Calculated properties

| Compound | Symmetry | Functional | Theoretical smallest vertical QP gap minus fundamental QP gap (G₀W₀ without e–h interaction) [eV] |
|---|---|---|---|
| ordered MoSe0.5S1.5 | P2_1/m, No. 11 | G₀W₀@r2SCAN | 0.50 |